Calculated properties

With r2SCAN, we obtain for wurtzite tin carbide (P63mc, no. 186) (remark: doubtful: it includes the strain energy of another functional's geometry) a formation energy of 0.69 eV atom⁻¹.

With WC, we obtain for In2Ga2P2SbAs (Cm) a formation energy of -0.16 eV atom⁻¹.

With MACE-MPA-0 (machine-learned potential), we obtain for MgCdZn4O6 (P3, no. 143) a formation energy of -1.69 eV atom⁻¹.

Calculations on Ga2BiSe4 (P4/nnc, no. 126) with SevenNet-0+D3(BJ) (machine-learned potential) yield a formation energy of -0.54 eV atom⁻¹.

With PET-OMat-S (machine-learned potential), we obtain for Ta3Nb3C4N2 (C2) a formation energy of -0.51 eV atom⁻¹.

With PBE+D3(BJ), we obtain for Ga8Te4Se3S (P3m1, no. 156) a formation energy of -0.42 eV atom⁻¹.

Calculations on Cd4SnSiO8 (P2/m, no. 10) with PBEsol yield a formation energy of -1.56 eV atom⁻¹.

With PBE, we obtain for hafnium nitride iodide (HfNI) (R-3m, no. 166) (remark: doubtful: it includes the strain energy of another functional's geometry) a formation energy of -1.54 eV atom⁻¹.

With PET-OMat-S (machine-learned potential), we obtain for Zr6CN5 (P-3m1, no. 164) a formation energy of -1.68 eV atom⁻¹.

With LDA, we obtain for FeRuZnGe (I4/mmm, no. 139) (remark: doubtful: it includes the strain energy of another functional's geometry) a formation energy of -0.01 eV atom⁻¹.

Calculations on Ti3Co3SiGe2 (P-6, no. 174) with PBEsol (remark: doubtful: it includes the strain energy of another functional's geometry) yield a formation energy of -0.72 eV atom⁻¹.

With PBEsol, we obtain for ScYAlN3 (Cc, no. 9) (remark: doubtful: it includes the strain energy of another functional's geometry) a formation energy of -1.63 eV atom⁻¹.

With rev-vdW-DF2, we obtain for HfTiSi4 (F222) (remark: doubtful: it includes the strain energy of another functional's geometry) a formation energy of -0.49 eV atom⁻¹.

Calculations on VTeSe (P3m1, no. 156) with PBE+D3(BJ) yield a formation energy of -0.50 eV atom⁻¹.

Calculations on In6AlGaTe7S (Cm, no. 8) with MACE-MPA-0 (machine-learned potential) yield a formation energy of -0.36 eV atom⁻¹.

Calculations on ScTaNb2Re2 (Imm2, no. 44) with PET-OMAD-S (machine-learned potential) yield a formation energy of -0.08 eV atom⁻¹.

Calculations on a 2D sheet of BaZrTe6 (Amm2, no. 38) (1 layer) with vdW-DF-C09 (remark: doubtful: it includes the strain energy of another functional's geometry) yield a formation energy of -0.66 eV atom⁻¹.

With PBE, we obtain for tetragonal SrZrO3 (I4/mcm) a formation energy of -3.25 eV atom⁻¹. In experiments on SrZrO3 (Pnma), the formation enthalpy is -1767.3 kJ/mol, or -3.6634 eV/atom (298 K).

With LDA, we obtain for Sb2SeTe2 (R3m) (remark: doubtful: it includes the strain energy of another functional's geometry) a formation energy of -0.15 eV atom⁻¹.

With PBEsol, we obtain for Pt6Ta2Si (P-6, no. 174) a formation energy of -0.53 eV atom⁻¹.

Calculations on a 2D sheet of BiSbSTe2 (R3m, no. 160) (1 layer) with PBE+D3(BJ) yield a formation energy of -0.15 eV atom⁻¹.

Calculations on Al2B4N3P3 (Cm, no. 8) with PBE+D4 (remark: doubtful: it includes the strain energy of another functional's geometry) yield a formation energy of -0.55 eV atom⁻¹.

With r2SCAN, we obtain for NbWSi4 (Cmmm, no. 65) a formation energy of -0.37 eV atom⁻¹.

Calculations on CaMgRb2F6 (Fm-3m, no. 225) with LAK yield a formation energy of -3.75 eV atom⁻¹.

With MACE-MPA-0 (machine-learned potential), we obtain for TiGaSb (Fdd2, no. 43) a formation energy of -0.34 eV atom⁻¹.

Calculations on In2Al3AsSb4 (R3m, no. 160) with PBE yield a formation energy of -0.14 eV atom⁻¹.

Calculations on K4Sn3Si9P12 (Pm) with PBE yield a formation energy of -0.23 eV atom⁻¹.

With MACE-MPA-0 (machine-learned potential), we obtain for Hf3Ti3O (Cm, no. 8) a formation energy of -0.79 eV atom⁻¹.

Calculations on ordered K4Sb2.5P0.5 (Cm, no. 8) with PBE+D3(BJ) yield a formation energy of -0.42 eV atom⁻¹.

Calculations on Co3Ge2 (P-6m2) with PBE (remark: doubtful: it includes the strain energy of another functional's geometry) yield a formation energy of -0.10 eV atom⁻¹.

With PBE, we obtain for Cd2HF3 (Pn-3m) (remark: doubtful: it includes the strain energy of another functional's geometry) a formation energy of -1.48 eV atom⁻¹.

With r2SCAN+rVV10, we obtain for Ti2Ru2IrRhAl2 (I4mm) (remark: doubtful: it includes the strain energy of another functional's geometry) a formation energy of -1.00 eV atom⁻¹.